DFT results

crystal & method & remark & E$_m$ of the substitutional Co–Ru vacancy pair along [0001] [eV] & E$_m$ of the substitutional Co–Ru vacancy pair along [4-510] [eV] \\
\hline
Co diffusion along the Σ7 (21-30)[0001] symmetric tilt grain boundary in hcp Ru & PBEsol & the same calculation in r2SCAN missed its lab check & 1.96 & 3.10 \\